First-principles data

DFT-r2SCAN run on Pd3Au4 in Immm finished: density of states within about 0.2 eV of the Fermi energy = 0.401 states/eV per atom
DFT-HSE06 run on Ta2V3W in R-3m, +1% biaxial strain in the (11-20) plane finished: density of states within about 0.2 eV of the Fermi energy = 0.277 states/eV per atom, strain energy Es = 3.620 meV per atom, average in-plane normal stress (+ tensile, − compressive) = 3.662 GPa
r2SCAN+rVV10 run on rhombohedral MoNbN2 in R-3m, rhombohedral, at 12 gigapascals finished: density of states within about 0.2 eV of the Fermi energy = 0.637 states/eV per atom, average vF = 5.496 10⁵ m/s
DFT-r2SCAN run on monoclinic Al6NiCoPt2 in Pm, monoclinic finished: density of states within about 0.2 eV of the Fermi energy = 0.301 states/eV per atom
rev-vdW-DF2 run on NbSn2SSe5 in P3m1, at 6 GPa finished: density of states within about 0.2 eV of the Fermi energy = 0.257 states/eV per atom
optB86b-vdW run on Zr3ZnP in Cmcm, on the lattice of Zr3SiP finished: density of states within about 0.2 eV of the Fermi energy = 0.937 states/eV per atom
WC run on Ta2NbRu3 in P4/mmm, at 10 GPa finished: density of states within about 0.2 eV of the Fermi energy = 0.729 states/eV per atom
DFT-r2SCAN run on orthorhombic dicalcium cuprate in Immm, orthorhombic finished: density of states within about 0.2 eV of the Fermi energy = 0.113 states/eV per atom
DFT-PBEsol run on tetragonal CoRu8 in I4/mmm, tetragonal, keeping the Fe8Co lattice finished: density of states within about 0.2 eV of the Fermi energy = 1.347 states/eV per atom, spin polarisation in the vicinity of the Fermi level = -7.64 %, maximum local spin moment = 0.335 μ_B
DFT-PBEsol run on tetragonal Ga3AgFe2 in P4/mmm, tetragonal, keeping the Fe2AgAl3 lattice finished: density of states within about 0.2 eV of the Fermi energy = 0.789 states/eV per atom, spin polarisation in the vicinity of the Fermi level = -53.95 %, maximum local spin moment = 0.397 μ_B
HSE12 run on W5Se2 in I4/mmm finished: density of states within about 0.2 eV of the Fermi energy = 0.347 states/eV per atom
WC run on Fe5Al3 in Cmmm, +1.5% uniaxial strain along [001], other dimensions held finished: density of states within about 0.2 eV of the Fermi energy = 0.958 states/eV per atom, spin polarisation in the vicinity of the Fermi level = -33.31 %, maximum local spin moment = 2.004 μ_B
DFT (LDA) run on orthorhombic GaZnLa in Imm2, orthorhombic finished: density of states within about 0.2 eV of the Fermi energy = 0.590 states/eV per atom
MS-PBEl run on rhombohedral Co3NbSi4 in R3, rhombohedral finished: density of states within about 0.2 eV of the Fermi energy = 0.814 states/eV per atom
LDA+SOC run on hexagonal Ni3Sb in P63/mmc, hexagonal, at 5 gigapascals finished: density of states within about 0.2 eV of the Fermi energy = 0.745 states/eV per atom
DFT (LDA) run on trigonal VTiHfTe6 in P3m1, trigonal, under biaxial strain of -0.8% in the (0001) plane finished: density of states within about 0.2 eV of the Fermi energy = 0.562 states/eV per atom, spin polarisation in the vicinity of the Fermi level = 39.24 %, maximum local spin moment = 1.252 μ_B
PBEsol+D3(BJ) run on tetragonal Sn3GaMg4Ba2 in P-4m2, tetragonal finished: density of states within about 0.2 eV of the Fermi energy = 0.388 states/eV per atom
OFR2 run on orthorhombic TlZr5 in Cmmm, orthorhombic finished: density of states within about 0.2 eV of the Fermi energy = 1.179 states/eV per atom
SCAN+rVV10 run on orthorhombic Sn2InAg4Sb in Pmm2, orthorhombic finished: density of states within about 0.2 eV of the Fermi energy = 0.356 states/eV per atom
BEEF-vdW run on tetragonal Ag2Y3La in P4/mmm, tetragonal, +3.6% [110] uniaxial strain, lateral dimensions fixed finished: density of states within about 0.2 eV of the Fermi energy = 1.299 states/eV per atom, strain energy Es = 8.325 meV per atom, uniaxial stress (tension positive) = 2.586 GPa
DFT-HSE06 run on cubic SnPtLa in F-43m, cubic finished: density of states within about 0.2 eV of the Fermi energy = 1.733 states/eV per atom, average vF = 1.878 10⁵ m/s
DFT-PBEsol run on rock-salt ZrN in Fm-3m finished: density of states within about 0.2 eV of the Fermi energy = 0.325 states/eV per atom, average vF = 10.39 10⁵ m/s
DFT-PBEsol run on Mo3Ni5 in Pmm2 finished: density of states within about 0.2 eV of the Fermi energy = 1.144 states/eV per atom
DFT-HSE06 run on Rh2Al3 in P-3m1 finished: density of states within about 0.2 eV of the Fermi energy = 0.460 states/eV per atom